First-principles data

Calculations on the aqueous cleavage of the Si-O bond of SiF3-OPO(OH)2 (a cluster model of phosphosilicate glass) by HF with H3O⁺ (3 more waters included explicitly, 1 mol dm⁻³ etchant with its components already associated, proceeds associatively) with PBE0-D3(BJ)/SMD//B3LYP-D4 (remark: this method missed its lab check) yield a Gibbs free energy barrier at 25 °C (largest rise from the reactants or any preceding minimum) of 22.2 kJ mol⁻¹ and a log10 of the reaction rate per bond in 1/s from the Eyring equation at 25 °C with the preassociated etchant complex at 1 M of 8.9.
Calculations on aqueous-phase scission of the germanium–oxygen bond in GeCl3-OGeH3 (a molecular model for GeO2) by the F⁻ ion (associative attack at 1 molar etchant, with 3 more water molecules included explicitly) with ωB97M-V/SMD//B3LYP-D4 (remark: this method missed its lab check; rough, as its top isn't a saddle) yield a Gibbs free energy barrier at 25 °C (largest rise from the reactants or any preceding minimum) of 41.5 kJ mol⁻¹ and a log10 of the Eyring rate constant per bond (s⁻¹) at 25 °C and 1 M etchant of 5.5.
With LC-ωPBE-D3(BJ)/SMD//B3LYP-D4, we obtain for the aqueous cleavage of the Si-N bond of Si(NH2)2-NH in the ring Si(NH2)2NH(SiH2NH) (a cluster model of silicon nitride) by F⁻ (3 further explicit waters, etchant at 1 mol/L, associative path) (remark: this method missed its lab check; ωB97M-V's Si-N barriers are far below those from measured etch rates) a Gibbs free energy barrier at 25 °C (largest rise from the reactants or any preceding minimum) of 60.2 kJ mol⁻¹ and a log10 of the Eyring rate constant per bond (s⁻¹) at 25 °C and 1 M etchant of 2.2.
With PBE0-D3(BJ)/SMD//B3LYP-D4, we obtain for the Si–O bond-breaking reaction of HF with the gallium silicate cluster Si(OH)3-OGa(OH)2(H2O) in water (associative attack at 1 molar etchant, with 3 more water molecules included explicitly) (remark: this method missed its lab check; the metal has fewer neighbors than in many solids, so may react far more easily than its film; the metal may hold too few waters; forms with a further bridge, which can be much lower, were left out) a Gibbs free energy barrier at 25 °C (largest rise from the reactants or any preceding minimum) of 54.4 kJ mol⁻¹ and a log10 of the Eyring rate constant per bond (s⁻¹) at 25 °C and 1 M etchant of 3.3.